Calculated properties

Formula & Symmetry & System & Method & Result \\
\hline
rock-salt LaSb & Fm-3m & - & G0W0@HSE06 with spin-orbit coupling & signed inversion gap at the G0W0 level (negative when bands are inverted) 0.09 eV; classification margin from one-shot GW 0.09 eV; persistent inversion energy in the single-shot GW approximation 0.09 eV \\
Sb2SeBr & R-3m & - & G0W0@HSE06 with spin-orbit coupling & signed inversion gap at the G0W0 level (negative when bands are inverted) 0.13 eV; classification margin from one-shot GW 0.13 eV; persistent inversion energy in the single-shot GW approximation 0.13 eV \\
ordered InSb0.125As0.875 & F-43m & - & G0W0@HSE06 with spin-orbit coupling & signed inversion gap at the G0W0 level (negative when bands are inverted) 0.16 eV; classification margin from one-shot GW 0.16 eV; persistent inversion energy in the single-shot GW approximation 0.16 eV \\
Pb6Se5 & C2/m & - & G0W0@HSE06 with spin-orbit coupling & signed inversion gap at the G0W0 level (negative when bands are inverted) -0.42 eV; classification margin from one-shot GW 0.00 eV; persistent inversion energy in the single-shot GW approximation 0.00 eV \\
BiCdLi & P6_3mc & - & G0W0@HSE06 with spin-orbit coupling & signed inversion gap at the G0W0 level (negative when bands are inverted) 0.16 eV; persistent inversion energy in the single-shot GW approximation 0.16 eV \\
InSbSn3 & R3m & - & G0W0@HSE06 with spin-orbit coupling & signed inversion gap at the G0W0 level (negative when bands are inverted) -0.10 eV; classification margin from one-shot GW 0.10 eV; persistent inversion energy in the single-shot GW approximation 0.00 eV \\
As2Bi4Te3 & P-3m1 & start: HSE06 & G0W0@HSE06 with spin-orbit coupling & signed inversion gap at the G0W0 level (negative when bands are inverted) -1.02 eV \\
As4GeHg2Si & I-4 & - & G0W0@HSE06 with spin-orbit coupling & signed inversion gap at the G0W0 level (negative when bands are inverted) -0.01 eV; classification margin from one-shot GW 0.01 eV; persistent inversion energy in the single-shot GW approximation -0.01 eV \\
Lu2SiBr2 & P-3m1 & - & G0W0@HSE06 with spin-orbit coupling & signed inversion gap at the G0W0 level (negative when bands are inverted) 1.10 eV; classification margin from one-shot GW 1.10 eV \\
antiperovskite Sr3SnO & Pm-3m & - & G0W0@HSE06 with spin-orbit coupling & signed inversion gap at the G0W0 level (negative when bands are inverted) 0.24 eV; classification margin from one-shot GW 0.24 eV; persistent inversion energy in the single-shot GW approximation 0.24 eV \\
BaBiIn2Sb & Pnma & - & G0W0@HSE06 with spin-orbit coupling & signed inversion gap at the G0W0 level (negative when bands are inverted) 0.34 eV; classification margin from one-shot GW 0.34 eV; persistent inversion energy in the single-shot GW approximation 0.34 eV \\
Ge2Sb2Se3Te2 & C2/m & - & G0W0@HSE06 with spin-orbit coupling & signed inversion gap at the G0W0 level (negative when bands are inverted) 1.09 eV; classification margin from one-shot GW 1.09 eV \\
Bi6Po2Se3Te4 & C2/m & - & G0W0@HSE06 with spin-orbit coupling & signed inversion gap at the G0W0 level (negative when bands are inverted) -0.52 eV; classification margin from one-shot GW 0.28 eV; persistent inversion energy in the single-shot GW approximation -0.28 eV \\
Ga4BiAs3 & P-43m & - & G0W0@HSE06 with spin-orbit coupling & signed inversion gap at the G0W0 level (negative when bands are inverted) 0.15 eV; classification margin from one-shot GW 0.15 eV; persistent inversion energy in the single-shot GW approximation 0.15 eV \\
SrGe4 & P21/m & - & G0W0@HSE06 with spin-orbit coupling & signed inversion gap at the G0W0 level (negative when bands are inverted) 0.94 eV; classification margin from one-shot GW 0.94 eV; persistent inversion energy in the single-shot GW approximation 0.94 eV \\
PbS & P63/mmc & - & G0W0@HSE06 with spin-orbit coupling & signed inversion gap at the G0W0 level (negative when bands are inverted) 0.14 eV; classification margin from one-shot GW 0.14 eV; persistent inversion energy in the single-shot GW approximation 0.14 eV \\
As2Cd2Mg & P-3m1 & - & G0W0@HSE06 with spin-orbit coupling & signed inversion gap at the G0W0 level (negative when bands are inverted) 0.62 eV; classification margin from one-shot GW 0.62 eV; persistent inversion energy in the single-shot GW approximation 0.62 eV \\
AgSbSe2 & R-3m & - & G0W0@HSE06 with spin-orbit coupling & signed inversion gap at the G0W0 level (negative when bands are inverted) 0.93 eV; classification margin from one-shot GW 0.93 eV; persistent inversion energy in the single-shot GW approximation 0.93 eV \\
GeSb4Te4 & P-3m1 & - & G0W0@HSE06 with spin-orbit coupling & signed inversion gap at the G0W0 level (negative when bands are inverted) -0.55 eV; classification margin from one-shot GW 0.43 eV; persistent inversion energy in the single-shot GW approximation -0.43 eV \\